First-principles data

Formula	Space group	System	Method	Remark	Volume [Å^3/atom]
tetragonal NbCo2Ti	No. 123	-	DFT-PBEsol	not the ground state	13.4
tetragonal Ge2SiC	No. 115	+1% biaxial strain in the (100) plane	GFN1-xTB (tight binding)	-	18.2
tetragonal Ti2SrPbO6	No. 123	at 20 GPa	DFT-r2SCAN	-	11.1
rhombohedral Pb2CGe	No. 160	-	DFT-PBE	-	26.5
orthorhombic Si2CN4	No. 41	+1.2% biaxial strain in the (001) plane	DFT-PBEsol	-	13.6
monoclinic AlIn3P4	No. 8	-2.4% uniaxial strain along [001]	DFT-PBE	-	24.5
rhombohedral MnZnSSe	No. 160	-	AM05	not the ground state	17.4
rhombohedral HgPbS2	No. 160	at 3 GPa	PBE+D3(BJ)	-	22.4